Calculated properties

Q: What does GGA-PBEsol give for TaZnGa2 [P4/mmm]?
A: The volume is 15.1 Å3/atom.

Task: estimate the PET-MAD-S 1.6 (machine-learned potential) result for Na2RaSnSe4 [I-42m].
Answer: volume 31.5 Å3/atom